Relaxed structures from a DFT study of interstitial Cu at the Ga core of the Lomer edge dislocation in GaP (F-43m)

They can include metastable forms and reference structures, such as a clean host or a free molecule. Learned potentials proposed many of the starting structures, and made any amorphous part.

The defect in the dipole's cell (CuGa280P280, charge -1), relaxed in r2SCAN:
561
Lattice="19.1433 -19.3605 -1.9294 19.1434 19.3605 1.9258 0 0 15.4207" pbc="T T T"
Ga 8.976 -1.09 -0.059
Ga 19.142 -17.292 -0.001
P 21.159 -15.908 0.001
P 17.36 -15.836 0
Ga 19.654 -11.751 0
Ga 23.479 -11.799 0.007
Ga 15.902 -11.66 -0.003
Ga 12.139 -11.503 -0.003
P 25.478 -10.462 0.009
P 21.591 -10.373 0.003
P 17.814 -10.322 -0.002
P 10.203 -10.243 -0.004
P 14.07 -10.249 -0.004
Ga 8.291 -6.4 -0.005
Ga 12.12 -6.407 -0.006
Ga 15.882 -6.303 -0.004
Ga 19.617 -6.221 -0.002
Ga 23.476 -6.207 0.001
Ga 27.395 -6.147 0.002
Ga 31.307 -6.147 0.001
P 10.209 -5.146 -0.007
P 6.463 -4.998 -0.005
P 13.959 -5.016 -0.006
P 17.677 -4.844 -0.003
P 21.491 -4.827 -0.001
P 25.377 -4.776 0.001
P 33.325 -4.774 -0.002
P 29.352 -4.692 0
Ga 11.485 -1.217 -0.032
Ga 15.226 -0.872 -0.009
Ga 5.264 -0.787 0.009
Ga 1.427 -0.707 0.003
Ga 18.999 -0.718 -0.002
Ga 22.87 -0.667 -0.001
Ga 35.834 -0.662 -0.002
Ga 26.781 -0.587 -0.002
Ga 31.911 -0.583 -0.002
P 18.764 -18.638 1.927
Ga 17.586 -14.485 1.927
Ga 21.381 -14.543 1.929
P 23.393 -13.198 1.931
P 19.542 -13.114 1.927
P 15.828 -12.981 1.925
Ga 10.203 -8.954 1.923
Ga 14.065 -8.959 1.923
Ga 17.826 -8.985 1.926
Ga 21.608 -8.988 1.93
Ga 25.485 -9.033 1.935
P 8.272 -7.686 1.923
P 12.138 -7.691 1.922
P 15.945 -7.614 1.924
P 19.697 -7.585 1.928
P 23.541 -7.611 1.931
P 27.415 -7.587 1.93
Ga 10.197 -3.859 1.912
Ga 6.589 -3.667 1.905
Ga 13.837 -3.695 1.907
Ga 17.507 -3.496 1.929
Ga 21.321 -3.451 1.927
Ga 25.258 -3.373 1.93
Ga 33.445 -3.37 1.927
Ga 29.349 -3.254 1.934
P 8.477 -2.363 1.884
P 11.951 -2.394 1.928
P 4.896 -2.12 1.935
P 15.53 -2.146 1.944
P 19.312 -2.064 1.927
P 23.173 -2.033 1.929
P 35.53 -2.029 1.926
P 27.174 -1.926 1.927
P 31.526 -1.925 1.927
Ga 7.806 1.837 1.94
Ga 3.851 2.02 1.932
Ga 16.554 2.021 1.929
Ga 20.411 2.069 1.926
Ga 24.158 2.134 1.924
Ga 34.531 2.133 1.925
Ga 27.694 2.564 1.924
Ga 30.995 2.565 1.921
P 10.188 2.974 1.944
P 5.957 3.341 1.936
P 14.446 3.345 1.934
P 18.389 3.452 1.925
P 22.186 3.531 1.926
P 25.755 3.779 1.924
P 32.935 3.778 1.923
P 29.344 4.117 1.923
Ga 8.25 7.423 1.948
Ga 12.135 7.4 1.928
Ga 16.067 7.563 1.93
Ga 19.895 7.617 1.925
Ga 23.648 7.705 1.925
Ga 27.409 7.859 1.923
P 10.201 8.865 1.934
P 14.06 8.884 1.928
P 17.956 8.991 1.926
P 21.738 9.045 1.925
P 25.481 9.115 1.923
Ga 23.683 13.074 1.923
Ga 16.084 13.158 1.928
Ga 19.949 13.152 1.926
P 18.07 14.539 1.928
P 21.888 14.532 1.927
Ga 12.572 1.88 1.958
Ga 8.291 -6.392 3.847
Ga 12.115 -6.396 3.844
Ga 15.87 -6.292 3.845
P 10.205 -5.132 3.843
P 6.468 -4.985 3.836
P 13.948 -5 3.84
Ga 8.986 -1.16 3.849
P 31.275 6.577 3.85
P 23.613 11.757 3.85
Ga 19.148 -17.291 3.854
P 21.168 -15.91 3.855
P 17.365 -15.837 3.853
Ga 19.659 -11.753 3.855
Ga 23.488 -11.805 3.858
Ga 15.903 -11.66 3.852
Ga 12.139 -11.503 3.851
P 25.49 -10.471 3.86
P 21.598 -10.378 3.856
P 17.816 -10.323 3.852
P 10.203 -10.242 3.851
P 14.07 -10.25 3.851
Ga 19.613 -6.218 3.855
Ga 23.474 -6.206 3.858
Ga 27.395 -6.155 3.859
Ga 31.308 -6.156 3.857
P 17.672 -4.842 3.856
P 21.488 -4.826 3.855
P 25.378 -4.779 3.857
P 33.324 -4.777 3.854
P 29.353 -4.708 3.856
Ga 11.406 -1.148 3.864
Ga 5.295 -0.78 3.862
Ga 15.113 -0.775 3.853
Ga 1.44 -0.706 3.858
Ga 18.975 -0.708 3.852
Ga 22.862 -0.664 3.854
Ga 35.84 -0.662 3.853
Ga 26.785 -0.581 3.854
Ga 31.91 -0.58 3.854
P 7.401 0.524 3.866
P 13.001 0.529 3.855
P 3.495 0.676 3.86
P 16.914 0.676 3.853
P 20.791 0.723 3.853
P 24.658 0.814 3.852
P 34.037 0.811 3.853
P 28.229 1.294 3.854
P 30.463 1.294 3.85
Ga 10.201 4.45 3.881
Ga 6.136 4.722 3.865
Ga 14.268 4.731 3.865
Ga 18.169 4.821 3.855
Ga 21.96 4.882 3.852
Ga 25.655 5.097 3.852
Ga 33.036 5.096 3.851
Ga 29.345 5.36 3.851
P 8.24 5.961 3.866
P 12.163 5.961 3.862
P 16.158 6.165 3.856
P 20.006 6.254 3.852
P 23.72 6.383 3.852
P 27.416 6.578 3.85
Ga 10.207 10.314 3.861
Ga 14.065 10.321 3.856
Ga 17.947 10.379 3.854
Ga 21.731 10.385 3.852
Ga 25.488 10.407 3.85
P 16.011 11.75 3.855
P 12.142 11.772 3.857
P 19.86 11.783 3.854
Ga 18.243 15.915 3.856
Ga 22.069 15.885 3.857
P 20.25 17.303 3.856
P 18.766 -18.638 5.781
Ga 17.585 -14.486 5.781
Ga 21.383 -14.544 5.782
P 23.397 -13.201 5.784
P 19.543 -13.116 5.781
P 15.829 -12.982 5.779
Ga 10.203 -8.95 5.776
Ga 14.062 -8.955 5.775
Ga 17.822 -8.982 5.776
Ga 21.61 -8.99 5.781
Ga 25.491 -9.042 5.789
P 8.272 -7.68 5.776
P 12.136 -7.685 5.773
P 15.941 -7.609 5.773
P 19.698 -7.588 5.778
P 23.545 -7.615 5.784
P 27.416 -7.59 5.788
Ga 10.205 -3.86 5.776
Ga 6.571 -3.695 5.778
Ga 13.841 -3.699 5.773
Ga 17.488 -3.475 5.776
Ga 21.315 -3.447 5.78
Ga 25.256 -3.372 5.782
Ga 33.446 -3.369 5.781
Ga 29.349 -3.254 5.777
P 8.449 -2.409 5.772
P 11.964 -2.409 5.774
P 4.902 -2.12 5.786
P 15.509 -2.123 5.771
P 19.305 -2.059 5.779
P 23.17 -2.031 5.781
P 35.532 -2.029 5.78
P 27.173 -1.925 5.78
P 31.527 -1.925 5.781
Ga 7.84 1.842 5.792
Ga 12.56 1.85 5.785
Ga 3.865 2.022 5.787
Ga 16.544 2.027 5.78
Ga 20.406 2.07 5.781
Ga 24.157 2.135 5.78
Ga 34.534 2.133 5.781
Ga 27.694 2.565 5.783
Ga 30.996 2.565 5.779
P 10.204 2.977 5.8
P 5.974 3.336 5.789
P 14.433 3.337 5.782
P 18.386 3.452 5.78
P 22.184 3.529 5.778
P 25.755 3.779 5.779
P 32.936 3.777 5.778
P 29.345 4.117 5.779
Ga 8.267 7.406 5.796
Ga 12.143 7.411 5.791
Ga 16.067 7.561 5.784
Ga 19.895 7.616 5.78
Ga 23.648 7.706 5.779
Ga 27.41 7.859 5.777
P 10.205 8.866 5.79
P 14.065 8.891 5.787
P 17.957 8.991 5.782
P 21.738 9.046 5.779
P 25.482 9.116 5.778
Ga 23.69 13.081 5.771
Ga 16.083 13.156 5.784
Ga 19.949 13.152 5.782
P 18.07 14.538 5.783
P 21.889 14.531 5.783
Ga 19.145 -17.292 7.709
P 21.164 -15.911 7.709
P 17.363 -15.837 7.709
Ga 19.656 -11.751 7.706
Ga 23.484 -11.803 7.709
Ga 15.902 -11.658 7.705
Ga 12.139 -11.501 7.705
P 25.491 -10.478 7.717
P 21.595 -10.376 7.708
P 17.814 -10.321 7.703
P 10.203 -10.24 7.704
P 14.069 -10.247 7.703
Ga 8.292 -6.394 7.706
Ga 12.117 -6.399 7.702
Ga 15.876 -6.298 7.702
Ga 19.615 -6.219 7.702
Ga 23.475 -6.207 7.709
Ga 27.395 -6.148 7.712
Ga 31.307 -6.148 7.712
P 10.206 -5.138 7.705
P 6.46 -4.999 7.709
P 13.955 -5.01 7.699
P 17.675 -4.844 7.695
P 21.489 -4.827 7.706
P 25.376 -4.777 7.71
P 33.325 -4.774 7.709
P 29.352 -4.693 7.711
Ga 8.994 -1.168 7.702
Ga 11.417 -1.17 7.704
Ga 5.301 -0.781 7.713
Ga 15.115 -0.781 7.695
Ga 1.442 -0.705 7.712
Ga 18.975 -0.707 7.705
Ga 22.861 -0.664 7.708
Ga 35.841 -0.661 7.707
Ga 26.778 -0.586 7.707
Ga 31.914 -0.582 7.708
P 7.408 0.519 7.713
P 13.004 0.518 7.698
P 3.5 0.675 7.713
P 16.915 0.674 7.703
P 20.793 0.722 7.707
P 24.656 0.817 7.707
P 34.04 0.813 7.708
P 28.229 1.289 7.708
P 30.463 1.289 7.705
Ga 10.208 4.444 7.729
Ga 6.14 4.717 7.717
Ga 14.272 4.725 7.706
Ga 18.173 4.821 7.707
Ga 21.966 4.88 7.706
Ga 25.656 5.097 7.707
Ga 33.036 5.096 7.705
Ga 29.346 5.361 7.706
P 8.245 5.954 7.724
P 12.167 5.957 7.718
P 16.16 6.164 7.71
P 20.011 6.252 7.707
P 23.722 6.384 7.706
P 27.417 6.579 7.705
P 31.276 6.578 7.705
Ga 10.207 10.31 7.72
Ga 14.065 10.319 7.718
Ga 17.948 10.381 7.708
Ga 21.735 10.389 7.704
Ga 25.489 10.411 7.704
P 16.01 11.749 7.713
P 12.141 11.77 7.717
P 19.861 11.784 7.709
P 23.616 11.763 7.701
Ga 18.245 15.916 7.71
Ga 22.072 15.889 7.71
P 20.252 17.304 7.711
P 18.758 -18.639 9.636
Ga 17.581 -14.484 9.636
Ga 21.372 -14.543 9.636
P 23.382 -13.193 9.635
P 19.536 -13.111 9.635
P 15.826 -12.979 9.633
Ga 10.203 -8.953 9.633
Ga 14.065 -8.958 9.631
Ga 17.826 -8.986 9.632
Ga 21.61 -8.989 9.635
Ga 25.488 -9.038 9.638
P 8.272 -7.685 9.633
P 12.138 -7.69 9.629
P 15.946 -7.615 9.629
P 19.698 -7.587 9.631
P 23.543 -7.614 9.637
P 27.415 -7.589 9.639
Ga 10.207 -3.86 9.634
Ga 6.575 -3.689 9.638
Ga 13.844 -3.704 9.627
Ga 17.509 -3.495 9.62
Ga 21.323 -3.451 9.634
Ga 25.259 -3.373 9.638
Ga 33.446 -3.369 9.636
Ga 29.35 -3.254 9.643
P 8.456 -2.399 9.638
P 11.968 -2.41 9.634
P 15.537 -2.153 9.598
P 4.901 -2.12 9.638
P 19.316 -2.065 9.629
P 23.176 -2.033 9.636
P 35.531 -2.029 9.634
P 27.175 -1.926 9.636
P 31.527 -1.925 9.637
Ga 7.823 1.826 9.646
Ga 12.586 1.848 9.613
Ga 3.859 2.02 9.641
Ga 16.561 2.02 9.628
Ga 20.414 2.069 9.634
Ga 24.16 2.134 9.634
Ga 34.533 2.133 9.634
Ga 27.695 2.564 9.634
Ga 30.996 2.565 9.631
P 5.968 3.334 9.643
P 14.449 3.336 9.631
P 18.393 3.453 9.634
P 22.188 3.531 9.636
P 25.756 3.779 9.634
P 32.936 3.778 9.633
P 29.346 4.117 9.633
Ga 16.071 7.564 9.634
Ga 19.898 7.619 9.632
Ga 23.65 7.707 9.633
Ga 27.41 7.861 9.632
P 10.205 8.856 9.65
P 14.061 8.88 9.647
P 17.959 8.993 9.635
P 21.741 9.049 9.633
P 25.482 9.118 9.631
Ga 23.683 13.072 9.635
Ga 16.084 13.157 9.639
Ga 19.949 13.152 9.637
P 18.07 14.539 9.638
P 21.889 14.531 9.637
P 10.21 2.949 9.651
Ga 8.267 7.395 9.654
Ga 12.137 7.391 9.653
Ga 15.19 -0.835 11.518
P 13.1 0.448 11.484
Ga 14.282 4.737 11.537
Ga 19.125 -17.292 11.564
P 21.127 -15.904 11.565
P 17.348 -15.835 11.563
Ga 19.655 -11.752 11.564
Ga 23.481 -11.802 11.566
Ga 15.902 -11.66 11.561
Ga 12.139 -11.502 11.561
P 25.484 -10.469 11.567
P 21.593 -10.374 11.565
P 17.814 -10.322 11.561
P 10.203 -10.242 11.56
P 14.07 -10.249 11.56
Ga 8.291 -6.398 11.562
Ga 12.119 -6.406 11.557
Ga 15.883 -6.304 11.557
Ga 19.619 -6.222 11.559
Ga 23.476 -6.208 11.564
Ga 27.395 -6.154 11.567
Ga 31.308 -6.155 11.566
P 10.208 -5.145 11.557
P 6.463 -4.995 11.568
P 13.96 -5.019 11.55
P 17.68 -4.847 11.552
P 21.492 -4.828 11.562
P 25.379 -4.779 11.565
P 33.324 -4.776 11.563
P 29.353 -4.707 11.565
Ga 11.425 -1.164 11.562
Ga 8.992 -1.141 11.561
Ga 5.289 -0.781 11.564
Ga 1.435 -0.707 11.566
Ga 19.001 -0.717 11.557
Ga 22.873 -0.667 11.562
Ga 35.837 -0.663 11.562
Ga 26.79 -0.582 11.563
Ga 31.909 -0.58 11.563
P 7.379 0.524 11.578
P 3.485 0.672 11.567
P 16.95 0.664 11.551
P 20.809 0.72 11.56
P 24.667 0.812 11.561
P 34.034 0.81 11.562
P 28.231 1.294 11.564
P 30.464 1.294 11.56
Ga 10.181 4.388 11.585
Ga 6.116 4.721 11.567
Ga 18.18 4.822 11.558
Ga 21.966 4.882 11.561
Ga 25.657 5.098 11.561
Ga 33.034 5.097 11.56
Ga 29.345 5.361 11.56
P 8.237 5.939 11.588
P 12.153 5.926 11.59
P 16.167 6.171 11.561
P 20.013 6.258 11.56
P 23.723 6.385 11.561
P 27.417 6.581 11.559
P 31.275 6.58 11.559
Ga 10.206 10.312 11.572
Ga 14.066 10.32 11.568
Ga 17.947 10.379 11.564
Ga 21.732 10.385 11.563
Ga 25.488 10.408 11.561
P 16.011 11.749 11.567
P 12.142 11.77 11.568
P 19.86 11.783 11.564
P 23.613 11.758 11.564
Ga 18.245 15.916 11.565
Ga 22.072 15.888 11.564
P 20.251 17.303 11.564
Ga 13.069 1.678 13.437
P 18.753 -18.638 13.493
Ga 17.578 -14.486 13.492
Ga 21.367 -14.543 13.494
P 23.373 -13.189 13.499
P 19.532 -13.112 13.493
P 15.825 -12.98 13.49
Ga 10.204 -8.955 13.489
Ga 14.066 -8.959 13.488
Ga 17.826 -8.986 13.49
Ga 21.609 -8.989 13.493
Ga 25.487 -9.037 13.497
P 8.272 -7.688 13.489
P 12.139 -7.692 13.486
P 15.946 -7.614 13.488
P 19.698 -7.586 13.49
P 23.542 -7.612 13.494
P 27.414 -7.588 13.496
Ga 10.207 -3.875 13.486
Ga 6.576 -3.682 13.495
Ga 13.861 -3.726 13.481
Ga 17.517 -3.502 13.482
Ga 21.326 -3.453 13.49
Ga 25.26 -3.374 13.492
Ga 33.446 -3.369 13.49
Ga 29.35 -3.254 13.487
P 8.47 -2.398 13.48
P 11.981 -2.434 13.467
P 15.54 -2.159 13.462
P 4.899 -2.118 13.494
P 19.319 -2.066 13.488
P 23.178 -2.033 13.491
P 35.53 -2.029 13.49
P 27.176 -1.927 13.49
P 31.526 -1.926 13.491
Ga 7.684 1.878 13.504
Ga 3.806 2.023 13.496
Ga 16.644 2.01 13.481
Ga 20.441 2.065 13.489
Ga 24.171 2.133 13.49
Ga 34.524 2.132 13.491
Ga 27.698 2.565 13.493
Ga 30.994 2.565 13.489
P 5.863 3.362 13.499
P 14.583 3.395 13.487
P 18.441 3.462 13.49
P 22.205 3.532 13.488
P 25.762 3.781 13.489
P 32.932 3.779 13.488
P 29.346 4.119 13.489
Ga 8.258 7.409 13.502
Ga 12.138 7.4 13.502
Ga 16.064 7.563 13.493
Ga 19.894 7.616 13.491
Ga 23.648 7.705 13.489
Ga 27.41 7.859 13.488
P 10.202 8.862 13.5
P 14.059 8.886 13.497
P 17.956 8.99 13.492
P 21.737 9.045 13.491
P 25.481 9.115 13.488
Ga 23.685 13.075 13.492
Ga 16.084 13.157 13.494
Ga 19.949 13.152 13.492
P 18.07 14.539 13.493
P 21.889 14.531 13.491
P 9.924 2.942 13.59
Cu 10.921 1.123 14.514
P 7.337 0.536 15.426
P 3.472 0.676 15.425
P 16.941 0.673 15.42
P 20.806 0.721 15.42
P 24.662 0.816 15.419
P 34.034 0.812 15.419
P 28.229 1.289 15.419
P 30.462 1.29 15.415
Ga 6.105 4.728 15.433
Ga 14.265 4.736 15.444
Ga 18.175 4.821 15.421
Ga 21.967 4.879 15.417
Ga 25.657 5.097 15.417
Ga 33.033 5.096 15.416
Ga 29.345 5.362 15.417
P 12.138 5.937 15.42
P 8.201 5.985 15.445
P 16.158 6.167 15.422
P 20.011 6.253 15.419
P 23.722 6.384 15.418
P 27.416 6.58 15.416
P 31.274 6.579 15.415
Ga 10.205 10.313 15.427
Ga 14.065 10.322 15.425
Ga 17.946 10.38 15.42
Ga 21.731 10.385 15.418
Ga 25.487 10.406 15.416
P 12.141 11.772 15.425
P 16.01 11.75 15.421
P 19.859 11.783 15.419
P 23.612 11.757 15.418
Ga 18.244 15.916 15.42
Ga 22.071 15.887 15.419
P 20.25 17.303 15.42
P 13.103 0.504 15.467
Ga 10.118 4.461 15.461
